First-principles data

AgBi2NaS4 [R-3m] was studied in PBEsol, harmonic, where its Ag-sublattice mean force constant with the PBEsol functional equals 34 N/m.